{"compound": "OH-terminated α-cristobalite SiO2(101) with 4.9 single Si-OH groups per nm²", "system": "band of the bend of OH bonded to Ru and Si (mixed with the bend of CH bonded to two C and Ru; one mode per cell) at the reacting site after the step Ru(chd)(CO)3 → Ru(chd)(CO)2* + CO (chd = 1,3-cyclohexadiene), cell area 1.6 nm²", "method": "rev-vdW-DF2", "remark": "not checked against measurements; the product may have lower forms", "integrated IR absorption intensity per cell, polarised along the surface normal [km/mol]": 41}
{"compound": "β-phase Si3N4 (0001) surface with areal densities of 6.0 NH2/nm² and 6.0 NH/nm²", "system": "band of the twist of NH2 bonded to Hf and Si (mixed with the rock of NH2 bonded to Hf and Si; the lower in wavenumber of 2 such; one mode per cell) at the reacting site after the step N-H* + N-Hf(NH2)3* → (N)2Hf(NH2)2* + NH3 (earlier: HfCl4 binds at N-H and loses Cl as HCl, then NH3 replaces the grafted group's Cl with NH2, releasing HCl (three times)), cell area 1.5 nm²", "method": "rev-vdW-DF2", "remark": "not checked against measurements; the product may have lower forms", "integrated IR absorption intensity per cell, polarised along the surface normal [km/mol]": 37}
{"compound": "H-terminated Si(100)-(2×1) (one H per dimer atom)", "system": "band of the C-C stretch of CH3 bonded to C (mixed with the N-C stretch of CH2 bonded to C and N; Si-N stretch of N bonded to two C and Si; the lower in wavenumber of 2 such; one mode per cell) at the reacting site after the step Si-H* + Hf(NEtMe)4 → Si-NEtMe* + HfH(NEtMe)3, cell area 1.2 nm²", "method": "rev-vdW-DF2", "remark": "not checked against measurements; the product may have lower forms", "integrated IR absorption intensity per cell, polarised along the surface normal [km/mol]": 14}